When Ge2 Ni3 Pt1 Si2 [Pm, #6] is calculated with SevenNet-l3i5 (machine-learned potential), the lowest optical-branch frequency at the BZ center (negative for an imaginary mode) is 83.94 cm⁻¹.